| formula | symmetry | case | functional | remark | result |
|---|---|---|---|---|---|
| Sn(NMe2)4 adsorbed on bare α-quartz SiO2(0001), closed by siloxane bridges | - | coverage 0.70 per nm², intact | HSE06-D3//r²SCAN+rVV10 | not checked against measurements | energy of adsorption, negative when adsorption is favorable -0.81 eV |
| amorphous HfO2 with 6.7 OH per nm² | - | reaction [C6H6N]* + Ru(tmm)(CO)3 → [C6H6N]Ru(tmm)(CO)2* + CO (Ru(tmm)(CO)3 = tricarbonyl(trimethylenemethane)ruthenium) at a full inhibitor layer of aniline (bound by aniline + OH* → C6H6N* + H2O; 4.2 per nm²), 1.19 nm² cell, gas at 10 Pa | transition-state theory on ωB97M-V//r²SCAN+rVV10 | not checked against measurements; from a constrained structure, not a true saddle; one patch of a glass that a learned potential made; with estimated vibrations | log10(k/s⁻¹) from the adsorbed state at 250 °C -27.3 |
| HfCl⁻ + Cl dissociation channel of electron attachment to an isolated HfCl₂ molecule | - | - | ωB97M-V//ωB97X-D3(BJ) | not checked against measurements | thermochemical threshold E_th(0 K) 4.93 eV |
| amorphous phase of In-Ga-Zn-O with 10:1:1 cation stoichiometry | - | Ga atom (bonded to 4 O; 3.94 Å from the defect) at interstitial H (charge +1; as a hydroxyl; nearest metals In at 2.5 Å, In at 2.7 Å, Ga at 2.7 Å, In at 2.8 Å and In at 2.9 Å) | LAK on r²SCAN geometries | such values missed their lab check; a learned potential made the glass; includes a lasting rearrangement of the glass | ⁷¹Ga C_Q -11.6 MHz |
| aqueous equilibrium [Zr(OH)2(H2O)6]²⁺ + NO3⁻ + H⁺ ⇌ [Zr(NO3)(OH)(H2O)5]²⁺ + 2 H2O | - | ligand, in any protonation state: nitrate | PBE0-D3(BJ)/SMD//B3LYP-D4 with 12 explicit outer waters | not checked against measurements, and ωB97M-V/SMD's mean absolute error on binding constants is 1.8 log units | log_10 K (25 °C) 3.9 |
| MgO | #225 | under (001)[110] shear, all other stress components relaxed | DFT-r2SCAN | - | elastic strain energy per atom at a shear strain of 21% 180.4 meV atom⁻¹; elastic strain energy per atom at a shear strain of 24.5% 232.9 meV atom⁻¹; elastic strain energy per atom at a shear strain of 26.2% 259.1 meV atom⁻¹; elastic strain energy per atom at a shear strain of 28% 284.2 meV atom⁻¹ |
| Si-N bond-breaking step in wet etching of hydrogen-rich nitride or polysilazane by water alone (cluster model SiH₂(NH₂)-NHSiH₃) | - | +3 explicit H2O, pure H2O, associative | LC-ωPBE-D3(BJ)/SMD//B3LYP-D4 | this method missed its lab check; the change with temperature is unreliable; ωB97M-V's Si-N barriers are far below those from measured etch rates | decadic logarithm of the Eyring–Polanyi rate per bond in s⁻¹ at 80 °C in neat water -0.2; decadic logarithm of the Eyring–Polanyi rate per bond in s⁻¹ at 160 °C in neat water 0.7 |
| the gas-phase dissociative electron attachment e⁻ + SO2Cl2 → SOCl2 + O⁻ | - | - | CCSD(T)//ωB97X-D3(BJ) | not checked against measurements | thermochemical threshold E_th(0 K) 2.60 eV |
| H₂/NiSi(010), clean surface, Pnma setting (b shortest) | - | undissociated, 0.89 molecules/nm² | rev-vdW-DF2 | may include a relaxation of the slab itself; the thin slab distorts; the surface is metastable, as it has a lower form | d_min(H_ads-Ni_surf) 1.72 Å |
| elementary step CHC* → C2* + H* at the N/Ti-terminated (100) surface of TiN | - | - | harmonic transition-state theory on RPBE//rev-vdW-DF2 | - | 200 °C forward rate constant, log10(k/s⁻¹) -11.5; 300 °C forward rate constant, log10(k/s⁻¹) -7.3; 400 °C forward rate constant, log10(k/s⁻¹) -4.4; log10 k_b (s⁻¹ per site, unit coverages) at 300 °C 7.8 |
| first transition state in the aqueous cleavage of the Si-N bond of Si(NH2)2-NH in the ring Si(NH2)2NH(SiH2NH) (a cluster model of silicon nitride) by water (helped by H3PO4) | - | 3 further explicit waters, etchant at 1 mol/L, associative path; at this point: Si-O forms | B3LYP-D4/C-PCM | - | length of the Si–N bond to the leaving group 1.732 Å; magnitude of the imaginary wavenumber 91 cm⁻¹; Si···O distance for the bond being formed 2.517 Å; ∠(forming bond, bond to LG) 85 deg |
| bare Si(001)-(2×1) surface with rebonded SB steps | - | reaction BH3(g) → BH2* + H* (dissociative adsorption) at the two atoms of the upper terrace's last dimer (bare Si and bare Si), 4.73 nm² simulation cell | r²SCAN+rVV10 | this method missed its lab check on barriers; the steps were kept buckled, though a level form with spins is lower in some methods | surface reaction barrier from the adsorbed reactant, E_act 0.10 eV; transition state energy with respect to the isolated reactants -2.03 eV; activation energy of the reverse reaction 0.02 eV |
| an O vacancy holding one H in amorphous Ga-Zn oxide (Ga:Zn = 1:5) | - | mean over 5 sites with 4 Zn around the site | DFT-HSE06 | a learned potential made the glass; not checked against measurements; leaves out levels buried in the valence band; some of its traps are shallow in r2SCAN, and may ionise in a larger cell | position of the filled Kohn-Sham defect state relative to the CBM, q = -1 -0.77 eV |
| gaseous Ge2H6 | - | name: digermane | ωB97M-V//ωB97X-D3(BJ) | the ion is at best metastable | Ge 4p component of the MO hosting the attached electron after geometry relaxation of the anion 50 %; Ge 4s component of the MO hosting the attached electron after geometry relaxation of the anion 26 %; H 1s component of the MO hosting the attached electron after geometry relaxation of the anion 21 %; root-mean-square (RMS) radius of the orbital occupied by the extra electron in the geometry-optimized anion 2.6 Å |
| post-reactive complex for HfF₄ + AlCl₃ → HfClF₃ + AlCl₂F (ligand exchange, gas phase) | - | S = 0 | ωB97X-D3(BJ) | - | entropy change from the isolated reactants at 298 K and 1 bar -151.2 J/(mol K); length of the additional F-Al bond between the two reactants 1.78 Å; MBO(F–Al) for the additional bond between reactants 1 and 2 0.66; q_Hirshfeld (first reactant fragment) 0.03 e |
| Mo(CH2CHCH2)Cp(CO)2 adsorbed on Mo(110) | - | - | rev-vdW-DF2 | - | maximum C–C bond distance in the adsorbate 1.51 Å; maximum C-O bond length within the adsorbate 1.37 Å |
| bare (110) face of NiAl | - | surface Ni atom (bonded to 6 Al and 4 Ni, and to Ti of the adsorbate; 0.1 Å below the adsorbate-free surface's top heavy atom; one of 2 alike) beside intact adsorbed Ti(NMe2)4, areal coverage of 1.08 per square nanometer | r²SCAN+rVV10 | - | min. Ni-Al bond distance 2.38 Å; maximum Ni–Al bond length 2.52 Å; smallest bonded Ni–Ni distance 2.71 Å; largest bonded Ni–Ni distance 2.94 Å; length of the Ni-Ti bond to the adsorbed species 3.12 Å |
| reactant complex of the gas-phase oxidative addition MoCp(CO)(NO) + SiH2Cl2 → MoH(SiHCl2)Cp(CO)(NO) | - | S = 0 | ωB97X-D3(BJ) | - | length of the additional Mo-Cl bond between the two reactants 2.42 Å; MBO(Mo–Cl) for the additional bond between reactants 1 and 2 0.84; length of the additional C-Si bond between the two reactants 2.57 Å; MBO(C–Si) for the additional bond between reactants 1 and 2 0.18; q_Hirshfeld (first reactant fragment) 0.37 e |
| aqueous cleavage of the Si-O bond of Si(OSiH3)2(SiH3)-OSiH3 (a cluster model of silicon's native oxide) by OH⁻ | - | explicit solvation by 3 further H2O, 1 mol dm⁻³ etchant, by an associative mechanism | ωB97M-V/C-PCM//B3LYP-D4 | this method missed its lab check; the change with temperature is unreliable | log₁₀(k_TST/s⁻¹) per bond (80 °C, [etchant] = 1 M) 4.4 |
| clean α-Al₂O₃(0001) | - | F atom (bonded to W, and to Al of the surface; F-W 2.09 Å, F-surface Al 1.80 Å) of intact adsorbed WF6, areal coverage of 0.73 per square nanometer | r²SCAN ΔSCF on r²SCAN+rVV10 geometries | its lab check passed, but had no case like this; partly dissociated, with a bond stretched by over 18%; at best metastable, as a reacted form is lower; a bond of the surface opens | F 1s core-electron binding energy (CEBE) from the adsorbate-free substrate's vacuum level on a scale anchored to one measured line 691.65 eV |
| polar orthorhombic (Pca21) Hf0.5Zr0.5O2 with Gd on 18.8% of the cation sites and compensating vacancies on 4.69% of the O sites | - | stress-free, one quasi-random Hf13Zr13Gd6O61 cell, single domain, axis 1 the long one and 3 along the polarization as counted from fluorite | DFT-r2SCAN | not checked against measurements; the polar phase is strongly distorted; a more distorted form of the stress-free polar phase is lower | piezoelectric strain coefficient d33 -1.0 pm/V; piezoelectric strain coefficient d31 1.3 pm/V; piezoelectric strain coefficient d32 -1.5 pm/V; piezoelectric strain coefficient d15 0.7 pm/V; piezoelectric strain coefficient d24 10.3 pm/V; film piezoelectric modulus d33,f under substrate clamping, along c -1.16 pm/V |
| rutile phase of TiO₂ | - | epitaxial (001) film, +2% misfit strain, I-4 phase, ideal rutile frame with a ≤ b | DFT (LDA) | the same calculation in PBEsol on the r2SCAN+rVV10 structure missed its lab check; its symmetry isn't settled | electronic dielectric constant along a 7.05; bb component of the electronic dielectric tensor 7.05; optical permittivity ε_∞ along c 8.84 |
| Sb-doped polar orthorhombic Hf₀.₅Zr₀.₅O₂ (Pca2₁) with Sb on 6.25% of cation sites and charge-compensating vacancies on 1.56% of O sites | - | stress-free, one Hf₁₅Zr₁₅Sb₂O₆₃ SQS, monodomain, 1 = long axis, 3 = polarization direction with fluorite as the nonpolar reference | DFT-r2SCAN | not checked against measurements | piezoelectric strain coefficient d33 -1.4 pm/V; piezoelectric strain coefficient d31 -4.0 pm/V; piezoelectric strain coefficient d32 -2.1 pm/V; piezoelectric strain coefficient d15 -4.2 pm/V; piezoelectric strain coefficient d24 7.6 pm/V; film piezoelectric modulus d33,f under substrate clamping, along c -3.20 pm/V |
| elementary step CH₃CN* → CH₂CN* + H* at the Al/Co-terminated (110) surface of CoAl | - | - | optB88-vdW//rev-vdW-DF2 | the same calculation in rev-vdW-DF2 missed its lab check | forward activation barrier from the adsorbed reactant 1.49 eV; transition-state energy referenced to the vapour-phase reactant -0.57 eV |